Simulation summary

r²SCAN run on tetragonal MnAl2 (I4/mmm) finished: mean formation energy of a set of vacancies = 0.91 eV
r²SCAN run on Hf2W3Ru (R-3m) finished: total magnetic moment per atom = 0.00 μB/atom
r2SCAN+rVV10 run on H2SiCO (P4/m) finished: total magnetic moment per atom = 0.00 μB/atom
r2SCAN+U run on LiFeVO4 (Imma) finished: ρ = 4.07 g/cc, energy above the convex hull of competing phases = 66 meV atom⁻¹
r2SCAN+rVV10 run on monoclinic Sc2Sn3Cl12 (Pm) finished: E_form = -1.77 eV per atom
RPBE run on monoclinic Rb3Ni2Se4 (C2), (110) face, slab: large (remark: relaxed again to a volume 11% larger than its try's) finished: RPBE-calculated adsorption energy E_ads for OH = 0.53 eV, RPBE-calculated adsorption energy E_ads for OOH = 3.81 eV, DFT-RPBE adsorption energy of OH relative to that of OOH = -3.29 eV
HSE06 run on tetragonal ordered In0.5Ga0.5As (P-42c) finished: computed minimum direct band gap = 0.69 eV, computed fundamental gap including spin–orbit effects = 0.59 eV [experimental value: In0.5Ga0.5As (alloy): band gap = 0.8 eV (polycrystal, 100 K, direct, n = 5e16 to 2.5e18 cm-3, photoconductivity); In0.5Ga0.5As (alloy, F-43m): band gap = 0.75 eV]
r²SCAN run on trigonal Sr5LaAlHf3Ge2O18 (P3) finished: optical permittivity ε_opt = 4.07, frequency of the softest optical mode at the Brillouin-zone center = 37 1/cm, highest zone-centre vibrational frequency including the LO shift = 829 1/cm
r²SCAN run on rhombohedral Ca3Sn2Te4 (R-3m) finished: E_form = -1.28 eV per atom
r²SCAN run on CsPd2GeAs (P21/m) finished: total magnetic moment per atom = 0.00 μB/atom
r²SCAN run on monoclinic GdCu8Mg3InSi3Te4Se12 (Pm) finished: E_form = -0.61 eV per atom
r²SCAN run on tetragonal MgZr3Bi2 (P4/nmm), (001) face, slab: large finished: H adsorption energy (r2SCAN) = 0.55 eV
PBEsol run on Cu2SeS (I-42d), (114) surface finished: specific surface energy = 0.51 J/m2
r²SCAN run on Heusler Rh2MnSn (Fm-3m) finished: bulk modulus B = 187 GPa
LDA run on rhombohedral CaHfO3 (R-3) finished: E_form = -3.69 eV per atom [experimental value: CaHfO3 (Pnma): formation enthalpy = -433 kcal/mol, or -3.755 eV/atom (298 K)]
r2SCAN+rVV10 run on monoclinic CuInTeS (Cc) finished: volume = 25.0 Å^3/atom